First-principles data

We ran SevenNet-0 (machine-learned potential) on rhombohedral SrPbF6 [R-3, rhombohedral] and found that its ΔHf is -2.7 eV atom⁻¹.

We ran r²SCAN on B2 TiPt [Pm-3m, cubic] and found that its ΔHf is -0.8 eV atom⁻¹.

We ran r²SCAN on trigonal BaY2Se3 [P-3m1, trigonal] (P3m1 ordered phase, 17% dissimilar pairs) and found that its ΔHf is -2.1 eV atom⁻¹.

When AlRhH6 [R-3m] is calculated with PET-OMat-S (machine-learned potential), the ΔHf is 0.2 eV atom⁻¹.

When YRu2Cu3 [P6/mmm] is calculated with rev-vdW-DF2 (remark: doubtful: it includes the strain energy of another functional's geometry), the ΔHf is 0.0 eV atom⁻¹.

We ran r²SCAN on tetragonal Cd2NF [I41/amd, tetragonal] and found that its ΔHf is -0.7 eV atom⁻¹.

When TiCo3 [R-3m] is calculated with PBEsol, the ΔHf is -0.3 eV atom⁻¹.

We ran rev-vdW-DF2 on monoclinic WSn3S2Se6 [P2/m, monoclinic] and found that its ΔHf is -0.3 eV atom⁻¹.